Simulation summary

MEAM (force field) gives NiPt (P-6m2) (+2.4% [0001] uniaxial strain) an energy relative to the unstrained cell of 5.244 meV/atom and a uniaxial stress, positive in tension of 5.249 GPa. MACE-MPA-0 (machine-learned potential) predicts that a freestanding sheet of Ge2Bi3SbTe8 (+3% in-plane biaxial strain) has an energy relative to the unstrained cell of 10.71 meV/atom and a mean in-plane stress, positive in tension of 2.226 N/m. DFT-PBEsol gives Bi2FeAlO6 (R3) (+3% (0001) biaxial strain, out-of-plane dimension fixed) (remark: not the ground state; doubtful: two programs disagree under PBEsol) an energy relative to the unstrained cell of 22.26 meV/atom. DFT-PBEsol predicts that Ca3ZnF8 (Cmmm) (-3.6% (100) biaxial strain, out-of-plane dimension fixed) has an energy relative to the unstrained cell of 28.51 meV/atom and a mean in-plane stress, positive in tension of -8.981 GPa. MACE-MPA-0 (machine-learned potential) gives C54 TiSi2 (+3.6% (001) biaxial strain, out-of-plane dimension fixed) an energy relative to the unstrained cell of 33.17 meV/atom and a mean in-plane stress, positive in tension of 10.17 GPa. WC gives Sn2CSi5 (Cmm2) (-2% [100] uniaxial strain) (remark: doubtful) an energy relative to the unstrained cell of 2.499 meV/atom. DFT-PBE gives ScGaAl2N4 (P-42m) ((001) in-plane biaxial strain of +1.6%) an energy relative to the unstrained cell of 3.471 meV/atom and a mean in-plane stress, positive in tension of 2.938 GPa. PET-OMat-S (machine-learned potential) gives Ti2AgCu (P4mm) ((001) in-plane biaxial strain of +1.5%) an energy relative to the unstrained cell of 2.807 meV/atom and a mean in-plane stress, positive in tension of 1.954 GPa.